{"formula": "Ru2P", "sg": "Pnma", "case": "r2SCAN structure, axes b < a < c", "xc": "r²SCAN with spin–orbit coupling + Boltzmann transport with a constant mean free path", "remark": "not checked against measurements", "transverse ordinary magnetoresistance Δρ/ρ0 (three-axis mean, B × mean free path = 100 T·nm) [%]": 2.8, "transverse ordinary magnetoresistance Δρ/ρ0 (three-axis mean, B × mean free path = 1000 T·nm) [%]": 68, "longitudinal Lorentz-force magnetoresistance Δρ/ρ0 (three-axis mean, B × mean free path = 100 T nm) [%]": 0.99, "longitudinal Lorentz-force magnetoresistance Δρ/ρ0 (three-axis mean, B × mean free path = 1000 T nm) [%]": 15}
{"formula": "bare (0001) face of ruthenium", "case": "reaction [C2H3O2]* + MoCl5 → Cl* + [C2H3O2]MoCl4* at a full inhibitor layer of acetic acid (bound by AcOH → C2H3O2* + ½ H2; 7.6 per nm²), slab cell with a surface area of 1.57 nm²", "xc": "optB88-vdW//r²SCAN+rVV10", "remark": "not checked against measurements", "apparent activation energy relative to the separated reactants [eV]": 0.90, "adsorbed-product state energy with respect to the isolated reactants [eV]": 0.03}
{"formula": "In-Ga-Zn oxide (amorphous, 2:2:1 metal atomic ratio)", "case": "Ga atom (bonded to 5 O; 3.38 Å from the defect) at interstitial H (charge -1; as a hydroxyl; nearest metals Ga at 2.4 Å, In at 2.6 Å, In at 2.7 Å, In at 3.2 Å and In at 3.2 Å)", "xc": "LAK on r²SCAN geometries", "remark": "such values missed their lab check; a learned potential made the glass; metals trap two of the electrons, and in HSE06 such forms are almost never as stable as charge +1; includes a lasting rearrangement of the glass", "C_Q(⁷¹Ga) [MHz]": -11.8}
{"formula": "In-Ga-Zn oxide (amorphous, 10:1:1 metal atomic ratio)", "case": "Ga atom (bonded to 4 O at 1.81 to 1.88 Å), quenched, defect-free, sample ID 4", "xc": "DFT-r2SCAN", "remark": "such values missed their lab check; a learned potential made the glass", "C_Q(⁷¹Ga) [MHz]": 14.4, "EFG tensor asymmetry": 0.88}